DFT results

HSE06 + spin-orbit coupling gives CdTe/Hg0.5625Mg0.4375Te on CdTe(001) an electron barrier from CdTe into Hg0.5625Mg0.4375Te of -0.287 eV, a hole barrier from CdTe into Hg0.5625Mg0.4375Te of -0.012 eV, a computed band gap Eg of CdTe of 1.266 eV and a computed band gap Eg of Hg0.5625Mg0.4375Te of 0.968 eV. r2SCAN+rVV10 gives rhombohedral Sb (0001) on an orthorhombic LaFeO3 (110) substrate (remark: this method failed a lab check: work of separation) an ideal work of separation (W_sep) of 0.33 J m-2. r2SCAN+rVV10 gives cubic Ta (110) on a rhombohedral KTbS2 (10-14) substrate (remark: this method failed a lab check: work of separation) an ideal work of separation (W_sep) of 1.36 J m-2. r2SCAN meta-GGA gives the TaSi2/CdZnTe2 (110) metal-semiconductor junction an energy per unit interface area of 1.56 J m-2. r2SCAN+rVV10 gives P63/mmc MoSe2(0001) on P21/c As2Se3(010) an ideal work of separation (W_sep) of 0.29 J m-2, a shortest nearest-neighbor distance across the interface of 3.28 angstrom and an interface dipole potential of 0.00 eV. r2SCAN with hybrid band edges gives amorphous In0.6Nb0.4O1.9 on 4H-SiC (remark: a learned potential made the glass; this method failed a lab check: barrier for electrons) an electron tunneling barrier of -1.008 eV. r2SCAN+rVV10 gives hexagonal Ti2AlN (0001) on a hexagonal Ti5Si3 (10-10) substrate an ideal work of separation (W_sep) of 4.60 J m-2, a shortest nearest-neighbor distance across the interface of 2.52 angstrom and a contact potential difference of 0.20 eV. r2SCAN+rVV10 predicts that tetragonal ZnGa2S4 (100) on a HfO2 (010) [Pbca] substrate has a shortest nearest-neighbor distance across the interface of 1.98 angstrom.